Compound; Symmetry; Theory; Result
MgTiPt2; P4/mmm, #123; r²SCAN; resistivity times mean free path along worst axis 15.8 ×10⁻¹⁶ Ω m²
Ti3VGe2C2; P3m1, #156; r²SCAN; "resistivity times mean free path along worst axis 21.5 ×10⁻¹⁶ Ω m²; spin polarisation of current -9 %"
La2PtSi3; P6/mmm, #191; r²SCAN; resistivity times mean free path along worst axis 23.8 ×10⁻¹⁶ Ω m²
Ti2Co3Ga2; R-3m, #166; r²SCAN; resistivity times mean free path along worst axis 32.0 ×10⁻¹⁶ Ω m²
Ta2Au; I4/mmm; r²SCAN; resistivity times mean free path along worst axis 14.9 ×10⁻¹⁶ Ω m²
CaPt2ZnSi2; P-3m1, #164; r²SCAN; resistivity times mean free path along worst axis 84.7 ×10⁻¹⁶ Ω m²
Yb3Si5; P-62m, #189; r²SCAN; resistivity times mean free path along worst axis 21.7 ×10⁻¹⁶ Ω m²
SrPtSb; P63/mmc, #194; r²SCAN+rVV10; resistivity times mean free path along worst axis 51.1 ×10⁻¹⁶ Ω m²
VFe3Co2; C2/m, #12; r²SCAN; "resistivity times mean free path along worst axis 21.2 ×10⁻¹⁶ Ω m²; spin polarisation of current 9 %"
WCo5Al4; P4/mmm; r²SCAN; resistivity times mean free path along worst axis 37.4 ×10⁻¹⁶ Ω m²
CoPtSbO6; P-31c, #163; r²SCAN+U; "resistivity times mean free path along worst axis 42.6 ×10⁻¹⁶ Ω m²; spin polarisation of current -100 %"
MnPd6Cu2; C2/m; r²SCAN; resistivity times mean free path along worst axis 16.4 ×10⁻¹⁶ Ω m²
CrAl2; Pnma; r²SCAN; resistivity times mean free path along worst axis 40.6 ×10⁻¹⁶ Ω m²
ScMgZn4; P6/mmm, #191; r²SCAN; resistivity times mean free path along worst axis 11.5 ×10⁻¹⁶ Ω m²
ScIrSi2; Pnma, #62; r²SCAN; resistivity times mean free path along worst axis 163 ×10⁻¹⁶ Ω m²
La8CoRh2; C2/m, #12; r²SCAN; "resistivity times mean free path along worst axis 32.5 ×10⁻¹⁶ Ω m²; spin polarisation of current -24 %"